compound, symmetry, case, functional, remark, substitution energy [eV]
tetragonal germania, -, "gallium replacing germanium, 1 of 8 replaced", DFT (LDA), doubtful: it includes the strain energy of another functional's geometry, 0.91
rhombohedral ordered Ga0.5Al0.5P, R3m, "nitrogen replacing phosphorus (next to 3 Al and 1 P), 1 of 14 replaced", DFT-PBE, -, 0.25
wurtzite lithium bromide, -, "sodium replacing lithium, 1 of 18 replaced", DFT (LDA), doubtful: it includes the strain energy of another functional's geometry, 0.18
monoclinic Sn4S3Se2Te3, Pm, "bromine replacing selenium (site 1 of 2), 1 of 4 replaced", PBE+D3(BJ), -, -0.57
Ga3PAs2, Imm2, "Se substituting for P, 1 in 5", DFT-PBEsol, doubtful, 0.60
cubic Si4Ge3C, P-43m, "bismuth replacing silicon, 1 of 16 replaced", PET-OMAD-S (machine-learned potential), -, 1.45
triclinic Ga4Al3As7, P1, "selenium replacing arsenic (site 6 of 7), 1 of 14 replaced", PET-OMat-S (machine-learned potential), -, -0.16
trigonal ordered Cd0.5Zn0.5Te, P3m1, "antimony replacing cadmium (site 3 of 3), 1 of 12 replaced", PBE+D3, doubtful: it includes the strain energy of another functional's geometry, 2.27
monoclinic PbSi5C6, Cm, "germanium replacing silicon (site 3 of 5), 1 of 10 replaced", RPBE, doubtful: it includes the strain energy of another functional's geometry, 1.15
trigonal Hf2ZrS5Se, P3m1, "antimony replacing selenium, 1 of 4 replaced", DFT (LDA), doubtful: it includes the strain energy of another functional's geometry, 2.30
rhombohedral Ta4C3, R3m, "nitrogen replacing carbon (site 1 of 3), 1 of 12 replaced", DFT-PBE, -, -0.62
TiSnS3Se, P3m1, "Br substituting for Se, 1 in 4", DFT (LDA), -, -0.91
trigonal TaPtSe4, P-3m1, "phosphorus replacing selenium (next to 3 Pt), 1 of 16 replaced", rev-vdW-DF2, -, 0.56
romarchite (tin monoxide), -, "phosphorus replacing oxygen, 1 of 16 replaced", r²SCAN+D3(BJ), -, 5.16
orthorhombic ThPd, Pnma, "platinum replacing palladium, 1 of 16 replaced", PET-OMat-S (machine-learned potential), -, -0.92
monoclinic SnGe2O6, C2, "bismuth replacing tin, 1 of 4 replaced", RPBE, doubtful: it includes the strain energy of another functional's geometry, 2.11
trigonal ordered Ta0.5Nb0.5C, P-3m1, "molybdenum replacing niobium, 1 of 8 replaced", PET-OMat-S (machine-learned potential), -, 0.77
Li3PS4, Fmm2, "Ge substituting for P, under -0.75% of biaxial strain in the (110) plane (on the ordered crystal's own axes), 1 in 4", DFT-PBE, -, 1.15
pyrite-type palladium disulfide, Pa-3, "tellurium replacing sulfur, 1 of 16 replaced", PET-OMat-S (machine-learned potential), -, 0.26
hexagonal NbSeTe, P-6m2, "bismuth replacing selenium (site 1 of 2), 1 of 12 replaced", DFT-PBE, doubtful: it includes the strain energy of another functional's geometry, 1.95
hexagonal TaWS4, P-6m2, "niobium replacing tungsten, 1 of 4 replaced", SCAN, doubtful: it includes the strain energy of another functional's geometry, -1.07
cubic ordered In0.75Ga0.25As, P-43m, "lead replacing gallium, 1 of 4 replaced", MACE-MPA-0 (machine-learned potential), -, 1.06
orthorhombic SrRuO3 (SRO), Imma, "nitrogen replacing oxygen (5-fold site), 1 of 18 replaced", DFT-PBEsol, -, 2.15
K2TaSbO6, Fm-3m, "F substituting for O, 1 in 24", SevenNet-l3i5 (machine-learned potential), -, -0.50